Simulation summary

formula, symmetry, case, experimental value, method, result
Nb2Ti3C4, "C2/m, #12", "nitrogen-on-carbon substitution (next to 1 Nb and 5 Ti), site fraction 1/12", -, HSE06, DOS near EF (about ±0.4 eV) 0.284 states/eV per atom
PdCo, "P-3m1, #164", -, PdCo (phase not stated): saturation moment per atom = 1.16 μB, PBEsol, magnetization M 1.04 Bohr magnetons per atom